DFT results

| compound | symmetry | case | theory | remark | result |
|---|---|---|---|---|---|
| tetragonal strontium titanium trioxide | - | Ti-site Mg, 1 in 8 | PBEsol | doubtful | net spin moment of the cell 0.220 μB; largest spin moment on one atom 0.028 μB |
| CuC2N3 | Cmcm | Co substituting for Cu, 1 in 8 | rVV10 | - | net spin moment of the cell 2 μB; largest spin moment on one atom 1.635 μB |
| Cs2LiSb | Cmcm | Ge substituting for Sb, 1 in 8 | LDA | - | net spin moment of the cell 1 μB; largest spin moment on one atom 0.608 μB |
| CaFeSbO5 | C2/c, No. 15 | neutral Xe interstitial, 32-atom cell | PBEsol | - | net spin moment of the cell 0.000 μB; largest spin moment on one atom 3.654 μB |
| Sn4PtS10 | P-3m1, No. 164 | neutral missing Sn atom (site 1 of 2), 45-atom cell | PBEsol | doubtful | net spin moment of the cell 0.000 μB; largest spin moment on one atom 0.000 μB |
| trirutile magnesium ditantalate | - | O-site P (site 2 of 2), 1 in 24 | AK13 | - | net spin moment of the cell 0.998 μB; largest spin moment on one atom 0.428 μB |
| Cs2PtH4 | P42/mnm | neutral H vacancy (site 2 of 2), 28-atom cell | mBJ | - | net spin moment of the cell 1 μB; largest spin moment on one atom 0.285 μB |
| HP2-SiS2 | P21/c | Au substituting for Si (site 3 of 3), 1 in 12 | LDA | - | net spin moment of the cell 0.996 μB; largest spin moment on one atom 0.175 μB |
| LiTiNO | Pmmn, No. 59 | neutral missing O atom, 32-atom cell | r2SCAN+rVV10 | doubtful: the moment doesn't fit the electron count, so bands are partly filled on this k-mesh | net spin moment of the cell 0.777 μB; largest spin moment on one atom 0.060 μB |
| ScAl2N3 | P3m1, No. 156 | neutral missing Al atom (site 1 of 4), 48-atom cell | PBEsol | - | net spin moment of the cell 1 μB; largest spin moment on one atom 0.239 μB |
| K2NaInAs2 | C2/c, No. 15 | neutral K on the In site, 24-atom cell | HSE06 | doubtful | net spin moment of the cell 2 μB |
| In5Ga2P3As4 | Cm, No. 8 | neutral missing In atom (site 3 of 5), 42-atom cell | r2SCAN | doubtful: the moment doesn't fit the electron count, so bands are partly filled on this k-mesh | net spin moment of the cell 0.556 μB; largest spin moment on one atom 0.182 μB |
| kyanite (Al2SiO5) | P-1, No. 2 | Si-site In (site 1 of 2), 1 in 4 | PBEsol+SOC | - | net spin moment of the cell 1 μB; largest spin moment on one atom 0.367 μB; largest orbital moment on one atom, in size 0.001 μB |
| In7NP6 | Imm2, No. 44 | neutral missing In atom (site 4 of 4), 28-atom cell | LDA | - | net spin moment of the cell 0.948 μB; largest spin moment on one atom 0.296 μB |
| Cu4O3 | I41/amd, No. 141 | Cu-site Ge (4-fold site), 1 in 16 | HISS | - | net spin moment of the cell 7 μB; largest spin moment on one atom 0.760 μB |
| Ge3Si3N8 | P3, No. 143 | Ge-site Ga (site 1 of 2), 1 in 6 | PBEsol | doubtful | net spin moment of the cell 0.499 μB; largest spin moment on one atom 0.159 μB |